1. TaNi2Te3, point defect Mn_{Ni} (9-fold site) in a sheet, 1 out of 12: PBEsol (remark: doubtful: the result may have an error that comes from the set-up or the analysis) work function 4.5 eV
2. InSe2, point defect v_{Se} (q = 0) (next to 3 In) in a sheet, 24-atom supercell: LDA (remark: doubtful) work function 6.0 eV
3. BaPdSn3 (100) (I4mm), 7.3 Å thin film: HSE06 (remark: doubtful) work function 3.7 eV
4. Ca3PbH2 (110) (Cmcm), 13.9 Å thin film: PBEsol work function 2.9 eV